Computed values

According to r²SCAN, a (110) film of TaNbCrRu (about 11 Å thick, with Ti for the outermost Cr) has a computed VBM–CBM gap of 0.00 eV.
At the HSE06+D3(BJ) level, a free-standing 2D crystal of trigonal NiFeTe (P$\bar{3}$m1) (thickness of 2 layers) shows a computed VBM–CBM gap of 0.00 eV.
At the r²SCAN level, monoclinic Al$_{2}$Ga$_{3}$N$_{2}$P$_{3}$ (Cm) shows a computed VBM–CBM gap of 0.53 eV.
According to LDA, the (10-10) surface of MoNi3 (P63/mmc) (4.3 Å film) has a computed VBM–CBM gap of 0.00 eV.
At the GGA-PBEsol level, the (0 0 1) surface of monoclinic barium titanate (C2/m) (film thickness 12.1 Å) shows a computed VBM–CBM gap of 3.36 eV. In the lab, bulk BaTiO3 (perovskite, P4mm) shows a band gap of 3.3 eV (approximate).
At the MS-PBEl level, WPt3Cu2 (P4/mmm) shows a computed VBM–CBM gap of 0.00 eV.
According to GGA-PBEsol, the (1 0 0) surface of monoclinic NbTa$_{6}$ (C2/m) (film thickness 15.4 Å) has a computed VBM–CBM gap of 0.00 eV.
At the HSE level, the (1 0 0) surface of monoclinic CuCa$_{2}$F$_{8}$ (C2/m) (film thickness 4.4 Å) shows a computed VBM–CBM gap of 2.23 eV.
At the HSE level, the (110) surface of SrCaGe (F-43m) (13.0 Å film) shows a computed VBM–CBM gap of 0.45 eV.
At the HSE level, CoPSe (Pbca) shows a computed VBM–CBM gap of 1.49 eV.
According to GGA-PBEsol, NiCu8 (I4/mmm) has a computed VBM–CBM gap of 0.00 eV.
According to HSE, the (1 1 0) surface of monoclinic fergusonite lutetium niobate (film thickness 4.7 Å) has a computed VBM–CBM gap of 5.59 eV.
At the HSE level, the (1 0 0) surface of orthorhombic Ba$_{5}$Se$_{4}$Te (Immm) (film thickness 7.0 Å) shows a computed VBM–CBM gap of 1.80 eV.
At the GGA-PBEsol level, the (1 0 0) surface of tetragonal HgCd$_{2}$S$_{2}$Te (I$\bar{4}$m2) (film thickness 10.8 Å) shows a computed VBM–CBM gap of 0.76 eV.
According to HSE06+D3, a sheet of ZrTiS4 (P2/m) (2 layers) has a computed VBM–CBM gap of 1.16 eV.
According to HSE, tetragonal Al$_{2}$AgNi$_{3}$Ti$_{6}$ (I4mm) has a computed VBM–CBM gap of 0.00 eV.
At the HSEsol level, Hf2Sn3S9Se (Cm) shows a computed VBM–CBM gap of 1.52 eV.
According to GGA-PBEsol, tetragonal Li$_{2}$AgNaRb$_{4}$Te$_{4}$ (I$\bar{4}$2m) has a computed VBM–CBM gap of 1.67 eV.
At the r2SCAN50 level, monoclinic Bi$_{4}$Ca$_{4}$O$_{8}$IBr$_{3}$ (Cm) shows a computed VBM–CBM gap of 6.78 eV.
According to r2SCAN-L, monoclinic HgCu$_{2}$GeSSe$_{3}$ (Cm) (remark: doubtful: the gap is so narrow that the bands may be crossed or inverted) has a computed VBM–CBM gap of 0.02 eV.
At the LDA level, monoclinic In$_{3}$Y$_{2}$LaSe$_{6}$ (C2/m) shows a computed VBM–CBM gap of 0.84 eV.
At the MS-B86bl level, the (10$\bar{1}$1) surface of rhombohedral Ta$_{3}$C$_{2}$ (R$\bar{3}$c) (film thickness 6.7 Å) shows a computed VBM–CBM gap of 0.00 eV.
According to N12-SX, monoclinic Zn$_{2}$CdRb$_{2}$O$_{4}$ (C2/m) has a computed VBM–CBM gap of 2.56 eV.
According to HSE, tetragonal Zr$_{4}$CN$_{3}$ (P4/mmm) has a computed VBM–CBM gap of 0.00 eV.
According to HSE, orthorhombic CdMg$_{3}$S$_{3}$Se (Pmmm) has a computed VBM–CBM gap of 2.02 eV.
According to HSE, triclinic Al$_{2}$B$_{2}$PSb$_{3}$ (P1) has a computed VBM–CBM gap of 0.59 eV.
At the HSE12s level, Sc5SiTe4 (I4/m) shows a computed VBM–CBM gap of 0.00 eV.
According to PBEsol+DMFT, Mn2CoS3O3 (Cm) has a computed VBM–CBM gap of 0.00 eV.
At the HSE12s level, tetragonal Pt$_{7}$MnSi$_{2}$ (I4/mmm) (remark: not the ground state) shows a computed VBM–CBM gap of 0.00 eV.
At the HSE level, the (1 1 0) surface of tetragonal CrCs$_{4}$Te$_{4}$ (I$\bar{4}$2m) (film thickness 15.9 Å) (remark: doubtful: the step to a band edge, which was taken from another method's bands, may not hold here) shows a computed VBM–CBM gap of 1.15 eV.
At the TM level, the (1 0 0) surface of tetragonal AgRbI$_{2}$ (I$\bar{4}$m2) (film thickness 9.0 Å) shows a computed VBM–CBM gap of 2.56 eV.
At the WC level, tetragonal CuPtSc (I4mm) shows a computed VBM–CBM gap of 0.00 eV.